## TaNbTe [P4mm]
rVV10 results
E_form: -0.19 eV/atom

## triclinic C51H33Cl3O4S4 [P1, #1]
GW (G0W0@PBEsol) results
calculated Eg: 4.61 eV

## monoclinic Li2CdTe2 [P21/m, #11], external pressure of 1 GPa
PBEsol results
directional harmonic mean hole mass ⟨1/mh*⟩⁻¹: 0.332 m_0

## orthorhombic Ni5Si [Cmmm, #65], ISPIN = 1
LDA (VWN) results
remark: doubtful: it includes the strain energy of another functional's geometry
energy with respect to the ferromagnetically initialized state: -3.46 meV per Ni atom